Ti2MoPt (space group Fm-3m) | DFT-r2SCAN | shear modulus: 96.1 GPa | Young's modulus: 250 GPa | Poisson ratio: 0.30 | density: 10.5 g/cm³ | hydrostatic bulk modulus: 208 GPa | universal anisotropy index: 0.37
Rh4Ir5 (space group I4/mmm) | DFT-r2SCAN | shear modulus: 205 GPa | Young's modulus: 510 GPa | Poisson ratio: 0.25 | density: 18.1 g/cm³ | hydrostatic bulk modulus: 334 GPa | universal anisotropy index: 0.18
C2H5N4O3PZn (space group P21/c) | r²SCAN+rVV10 | shear modulus: 10.6 GPa | Young's modulus: 27.3 GPa | Poisson ratio: 0.29 | density: 2.21 g/cm³ | hydrostatic bulk modulus: 19.7 GPa | universal anisotropy index: 2.0
Y2ScRh4Ge3 (space group P-4m2) | DFT-r2SCAN | shear modulus: 37.4 GPa | Young's modulus: 103 GPa | Poisson ratio: 0.38 | density: 7.83 g/cm³ | hydrostatic bulk modulus: 141 GPa | universal anisotropy index: 1.1